## strontium nickel copper germanide (SrNiCuGe) in #160
r2SCAN meta-GGA results
nearest neighbours (Ni–Ge): 2.40 Å
nearest neighbours (Cu–Ge): 2.46 Å
nearest neighbours (Sr–Ni): 2.97 Å

## Ti6NiSb2 in P-62m
r2SCAN meta-GGA results
bulk modulus: 122 GPa

## SrPd2As in Pnma
r2SCAN meta-GGA results
plasma frequency: 2.38 eV
rms Fermi velocity: 3.08 ×10⁵ m/s
resistivity times mean free path: 29.5 ×10⁻¹⁶ Ω m²
lowest plasma frequency: 1.40 eV
highest plasma frequency: 3.03 eV
resistivity times mean free path along best axis: 20.4 ×10⁻¹⁶ Ω m²

## S$_2$Te$_5$Y$_5$ in #12
r2SCAN+rVV10 results
colour CIELAB (L*): 59
colour CIELAB (a*): -1
colour CIELAB (b*): -9
colour CIELAB (C*): 9

## Mg-Zr-Rh compound MgZr$_3$Rh$_2$ in #99
r2SCAN meta-GGA results
magnetisation: 0.10 T
spin polarisation at Fermi level: 2 %

## InRhPuO6 (indium rhodium plutonium oxide) in P-31c
r2SCAN meta-GGA results
sizes of spin moments (with spin-orbit coupling, Pu): 2.06 μB

## Pd2PtSn4 in C2/m
r2SCAN meta-GGA results
resistivity times mean free path along worst axis: 22.7 ×10⁻¹⁶ Ω m²

## La-In-Al compound LaInAl$_3$ in #74
r2SCAN meta-GGA results
interband ε2 (3 eV): 13
interband ε2 (5 eV): 7.3

## Li$_2$NaS$_6$Sb$_3$ in #12
r2SCAN shifted to the HSE06 gap results
refractive index at 589 nm (at 36° from a): 3.25
refractive index at 589 nm (at 48° from c): 3.83
refractive index at 589 nm (along b): 4.02

## lanthanum rhodium platinum germanide (La$_2$RhPt$_3$Ge$_4$) in #115
r2SCAN meta-GGA results
mean Bader charge (La): 1.64 e
mean Bader charge (Rh): -0.55 e
mean Bader charge (Pt): -1.20 e
mean Bader charge (Ge): 0.22 e

## Sr-Ir-Zn-Ga compound SrIrZnGa$_2$ in #123
r2SCAN meta-GGA results
electrons per atom (filled shells, Ga 4p): 2.4
band centre from the Fermi level (filled shells, Ga 4p): -3.23 eV

## La-Pd-Sn compound La$_2$Pd$_6$Sn in #164
r2SCAN meta-GGA results
states at Fermi level with spin-orbit coupling: 0.63 per eV per atom

## Rh-Ir-Pt compound RhIrPt$_2$ in #119
r2SCAN meta-GGA results
nearest neighbours (Ir–Pt): 2.74 Å
nearest neighbours (Rh–Pt): 2.74 Å

## neptunium telluride (NpTe) in #225
r2SCAN+rVV10 results
elastic constant (C11): 180 GPa
elastic constant (C12): 4.5 GPa
elastic constant (C44): 12.9 GPa

## Ta3Nb2B6 in Cmmm
r2SCAN meta-GGA results
field gradient Vzz (Nb): 1.94 ×10²¹ V/m²
field gradient's asymmetry (Nb): 0.96
quadrupole coupling size (Nb): 15.0 MHz
highest NQR line (Nb): 2.31 MHz

## GaCrMoO6 in P42nm
r2SCAN+U results
electron effective mass: 2.80 electron masses

## lithium calcium tin nitride (LiCaSnN) in #107
r2SCAN meta-GGA results
colour CIELAB (L*): 69
colour CIELAB (a*): 16
colour CIELAB (b*): 6
colour CIELAB (C*): 17

## Zr-Pd-In compound ZrPdIn$_5$ in #123
r2SCAN meta-GGA results
mean Bader basin volume (Zr): 17.7 Å³
mean Bader basin volume (Pd): 20.6 Å³
mean Bader basin volume (In): 23.4 Å³

## SrAu6Zn3 in P21/c
r2SCAN meta-GGA results
states at the Fermi level: 0.28 per eV per atom

## AlIn$_2$PdPt$_2$Zr$_3$ in #38
r2SCAN meta-GGA results
interband ε2 (0.5 eV): 12
interband ε2 (0.75 eV): 24
interband ε2 (1 eV): 32
interband ε2 (1.25 eV): 25
interband ε2 (1.5 eV): 25
interband ε2 (2 eV): 32

## barium lead iridium oxide (Ba$_2$PbIrO$_6$) in #12
r2SCAN meta-GGA results
largest spin moment within a sphere: 1.16 μB

## barium yttrium scandium oxide (Ba$_2$YScO$_5$) in #36
r2SCAN meta-GGA results
elastic constant (C44): 52.2 GPa
elastic constant (C55): 29.8 GPa
elastic constant (C66): 57.9 GPa

## lithium chromium oxide (LiCrO$_2$) in #227
r2SCAN+U results
magnetic moment: 0.00 μB per atom

## silver gold fluoride (AgAu$_2$F$_8$) in #2
r2SCAN+rVV10 results
elastic constant (C24): -1.9 GPa
elastic constant (C25): 4.8 GPa
elastic constant (C26): 0.1 GPa
elastic constant (C34): -8.9 GPa
elastic constant (C35): 1.9 GPa
elastic constant (C36): 2.4 GPa